Computed values

La₃Ag₄Sn₂Ge₂ (Immm) / r2SCAN meta-GGA / mean atomic volume: 23.7 Å³ per atom
CsLiZnS₂ (I4̄m2) / r2SCAN meta-GGA / mean atomic volume: 23.2 Å³ per atom